According to PBEsol+U, the (001) facet of tetragonal zinc diarsenide (ZnAs2) [P43212] (thickness t = 19.3 Å) has an EA of 3.65 eV.